When the (11-23)[1-100] symmetric tilt grain boundary in AlB2-type TiB2 is calculated with r2SCAN meta-GGA (remark: not checked against measurements), the GBE is 3.234 J/m^2 and the excess volume per area, ΔV/A is 0.28 Å.
We ran PBEsol ΔSCF on r2SCAN+rVV10 geometries on a surface O atom (bonded to 2 H and Si; donating an H bond to O; level with the adsorbate-free surface's top heavy atom) beside reacted HBr (split into Br (with no bond to the surface) and H (on O)) on (2×1)-reconstructed Si(100) surface with one Si–OH and one Si–H per dimer, all Si–OH on the same side of the row (coverage 0.85 per nm²) (remark: its lab check passed, but had no case like this; other products may be lower) and found that its BE(O 1s) relative to E$_{vac}$ of the surface prior to adsorption (single-line experimental calibration) is 538.12 eV.
When the reaction [C5H7O2]* + Hf(NMe2)4 → NMe2* + [C5H7O2]Hf(NMe2)3* (Hf(NMe2)4 = tetrakis(dimethylamido)hafnium) at a full inhibitor layer of acetylacetone (enol) (bound by Hacac → C5H7O2* + ½ H2; 3.3 per nm²), less one molecule per cell, on bare Mo(110) (1.54 nm² cell) is calculated with optB88-vdW//r2SCAN+rVV10 (remark: not checked against measurements; the reference layer relaxed to a lower form), the E$_{TS}$ relative to the separated reactants is 0.35 eV, the activation barrier from the adsorbed state is 1.34 eV and the ΔE, separated reactants → adsorbed products is -0.07 eV.
We ran DFT (PBEsol) on a rutile TiO$_2$ supercell (8 formula units) containing 1 oxygen vacancy and 2 Sc substituting for Ti (lowest arrangement found, (110) film clamped to the lattice of RuO2, space group Imm2, the ideal rutile cell's axes a ≤ b, single domain at 0 K and fixed strain) (remark: the same calculation in r2SCAN+rVV10 missed its lab check; for one orientation of the dopants; undoped rutile TiO2 comes out much too soft) and found that its large-signal out-of-plane permittivity over ±1 MV/cm is 18.3, its out-of-plane induced polarization at 1 MV/cm (stiffer sense) is 1.52 μC cm⁻² and its volumetric energy storage density (ESD) at 1 MV/cm across the film thickness in the stiffer bias polarity is 0.76 J/cm³.
When fluorine incorporated in place of oxygen in the amorphous Ga$_2$O$_3$ network (Fermi level at the conduction band minimum, against ½F2 and ½O2) is calculated with DD-PBE0 (remark: a learned potential made the glass; not checked against measurements), the site-to-site variation (standard deviation) of ΔH$_f$ for the defect with charge +1 is 0.40 eV and the site-to-site variation (standard deviation) of ΔH$_f$ for the defect with charge -1 is 0.35 eV.
We ran r2SCAN + T-matrix and Boltzmann transport on a palladium substitutional in cubic diamond (carbon) (charge +2, no free-carrier scattering, 1e20 defects/cm³) (remark: this method missed its lab check on dopants that give free carriers) and found that its mean phonon-defect scattering rate at 4 THz (mass perturbation only) is 4.5 ns⁻¹, its mean phonon-defect scattering rate at 6 THz (mass perturbation only) is 64 ns⁻¹, its mean phonon-defect scattering rate at 8 THz (mass perturbation only) is 860 ns⁻¹, its mean phonon-defect scattering rate at 12 THz (mass perturbation only) is 120 ns⁻¹, its mean phonon-defect scattering rate at 16 THz (mass perturbation only) is 62 ns⁻¹ and its mean phonon-defect scattering rate at 24 THz (mass perturbation only) is 76 ns⁻¹.
We ran ωB97M(2)//PBE0-D3(BJ) on the gas-phase reaction AlMe2Et → AlMe2 + Et (remark: not checked against measurements) and found that its enthalpy of bond dissociation at 298 K is 327.4 kJ mol⁻¹.
When the asymmetric 78.6° tilt grain boundary about [110], (0 0 1)/(-7 7 2) in CsCl-type NiAl is calculated with r2SCAN meta-GGA, the excess volume per area, ΔV/A is 0.33 Å, the min. Al-Al interatomic distance, d$_{min}$ is 2.52 Å, the d$_{min}$(Al-Ni) is 2.26 Å and the min. Ni-Ni interatomic distance, d$_{min}$ is 2.34 Å.
When an O atom (bonded to 1 In and 2 Ga; 3.36 Å from the defect) at an O vacancy (charge 0; the missing O was bonded to 3 Ga; nearest metals Ga at 1.5 Å, Ga at 1.7 Å, Ga at 2.6 Å, Ga at 3.4 Å and Zn at 3.4 Å) in a-InGaZnO (In:Ga:Zn = 1:2:1) is calculated with LAK on r2SCAN geometries (remark: such values missed their lab check; a learned potential made the glass), the ¹⁷O quadrupolar coupling constant C_Q is 4.31 MHz.
When a surface O atom (bonded to Si, and to Ga of the adsorbate; 0.3 Å below the adsorbate-free surface's top heavy atom) beside the adsorbed product of the step Ga-O-H* + Hf(NMe2)4 → Ga-O-Hf(NMe2)3* + HNMe2 (earlier: GaMe3 binds at O-H and loses Me as CH4, then H2O replaces the grafted group's Me with OH, releasing CH4 (twice)) on (101) face of alpha-cristobalite SiO$_2$ carrying 4.9 hydroxyls per square nanometre as single silanols (coverage 0.61 per nm²) is calculated with r2SCAN+rVV10 (remark: the product may have lower forms), the interatomic distance between bonded O and Si atoms is 1.60 Å and the d(O–Ga_ads) is 1.80 Å.
When monoclinic (P21/c) HfO2 with Al on 12.5% of the cation sites and Nb on 12.5% of the cation sites (stress-free, one quasi-random Hf24Al4Nb4O64 cell) is calculated with r2SCAN+rVV10 (remark: not checked against measurements), the bulk modulus K (VRH) is 211 GPa and the G$_{VRH}$ is 94 GPa.
When the dissociation of Ir(CH$_3$C(O)CHC(CH$_2$)O)(CO)$_2$* into Ir(CO)$_2$* and CH$_3$C(O)CHC(CH$_2$)O* on Al/Ir-terminated IrAl(110) is calculated with rev-vdW-DF2 (remark: this method puts whole depositions too far uphill), the energy change of the surface reaction, each species adsorbed on its own is -0.34 eV.
We ran r2SCAN+rVV10 on Cr(CO)$_6$ on clean Ir(111) (coverage 0.98 per nm², intact) (remark: this method missed its lab check; at best metastable, as a reacted form is lower in r2SCAN+rVV10) and found that its E$_{ads}$ (negative for stable adsorption) is -0.55 eV.
We ran ωB97M-V//ωB97X-D3(BJ) on the gas-phase dissociation InH2(NEt2)⁺ → InH(NEt2) + H⁺ (remark: not checked against measurements) and found that its energy of dissociation at 0 K is 9.40 eV.
We ran B3LYP-D4/C-PCM on OH⁻-induced splitting of In(OH)F(H$_2$O)-OIn(OH)$_2$(H$_2$O) (In$_2$O$_3$ model cluster) at its In–O bond under aqueous conditions (3 further explicit waters, etchant at 1 mol/L, hydrolysis) (remark: this method missed its lab check; the metal has fewer neighbors than in many solids, so may react far more easily than its film; the metal may hold too few waters; ωB97M-V's barriers on metals are below measured ones; forms with a further bridge, which can be much lower, were left out) and found that its increase in Gibbs energy at 25 °C across the pair of points setting the barrier in ωB97M-V is 37.1 kJ mol⁻¹.
We ran DFT (PBEsol) on N sitting interstitially at the (101) twin boundary in TiSi$_2$ (C54 structure) (one solute atom per 0.80 nm², with a the shortest axis and c the longest) (remark: not checked against measurements) and found that its effect of solute on work of separation, per solute atom, Rice-Wang (positive = cohesion-enhancing, negative = embrittling), ground-state solute site on either fracture surface is -1.84 eV.